VSn2PtS8 (vanadium tin platinum sulfide) (Cm), nanosheet, 1 monolayer / DFT-LDA / net magnetization: 0.08 μB/atom
La-Pd-Zn-Ga compound La2PdZn4Ga3 (P-4m2), neutral La vacancy, 30-atom supercell / r2SCAN meta-GGA / average DOS within approximately ±0.4 eV of the Fermi level: 0.399 states/eV per atom
Y-Sc-Au-Ag compound YScAuAg (P4mm) / HSE06 hybrid DFT / average DOS within approximately ±0.2 eV of the Fermi level: 0.553 states/eV per atom / average band velocity magnitude at EF: 5.887 10⁵ m/s
Pb5Cd2Se2Te5 (Cm), Br-on-Te substitution (site 2 of 5), 1 of 15 replaced / HSE06 hybrid DFT (remark: doubtful: it includes the strain energy of another functional's geometry) / ΔE_sub: -0.26 eV
RuTlTeO6 (P312), neutral interstitial Ru, 27-atom supercell, elemental reference states / mBEEF (remark: doubtful: it includes the strain energy of another functional's geometry) / energy of formation: 1.41 eV
Rb3Li2I5 (Immm) / HSE06 hybrid DFT / atomic volume: 39.2 Å3/atom
Mn5Si3-type Zr5Si3, Ca-on-Zr substitution (8-fold site), 5% Ca doping / TASK / average DOS within approximately ±0.4 eV of the Fermi level: 0.454 states/eV per atom
BaAl2Si2 (barium aluminum silicide) (I4/mmm), (101) facet, 12.0 Å thick film / r2SCAN meta-GGA / average DOS within approximately ±0.2 eV of the Fermi level: 0.345 states/eV per atom
Ba2LaTaO6 (barium lanthanum tantalum oxide) (C2/m), Pb-on-Ta substitution, 1 of 4 replaced / r2SCAN meta-GGA / ΔE_sub: 9.81 eV
Cs2PoAt6 (Fm-3m) / r2SCAN meta-GGA / theoretical largest energy gap near the Fermi level: 1.137 eV / theoretical gap between the highest occupied and lowest unoccupied levels: 1.137 eV
Ir-Rh-Cu compound Ir4RhCu2 (Immm) / r2SCAN meta-GGA / average DOS within approximately ±0.4 eV of the Fermi level: 0.977 states/eV per atom
La-Ru-Pd-Al compound LaRuPd2Al4 (R-3m), neutral N interstitial, 32-atom supercell / r2SCAN meta-GGA / maximum host-atom displacement Δr_max: 0.165 Å
HfPt4S2Se8 (Cm), nanosheet, 1 monolayer / r²SCAN+D3(BJ) / E_vac − E_VBM: 5.52 eV
Mn2ReCdGe2 (manganese rhenium cadmium germanide) (Cccm) / r2SCAN meta-GGA / formation energy: 0.09 eV/atom
In2Ga2AsSb3 (Amm2), neutral Ga vacancy (next to 2 As and 2 Sb), 32-atom supercell, elemental reference states / DFT-LDA (remark: doubtful: it includes the strain energy of another functional's geometry) / energy of formation: 2.39 eV
B20 PdAl, Zr-on-Pd substitution, 1 of 16 replaced / DFT-LDA / average DOS within approximately ±0.4 eV of the Fermi level: 0.279 states/eV per atom